Computed values

hexagonal Ru (space group P6₃/mmc, hexagonal), step edge parallel to [1̄21̄0] between (101̄0) terraces, unreconstructed, terrace ending in a close pair of planes, one layer high, from the vicinal (40-41) surface with terraces 16.9 Å wide, second lowest-energy edge termination in PBEsol, whose least coordinated atom is Ru with 6 neighbours by LDA on rescaled PBEsol geometries (remark: the same calculation in r2SCAN+rVV10 missed its lab check) => energy to form one repeat length of step edge 807 meV, step formation energy β per unit length 301.6 meV/Å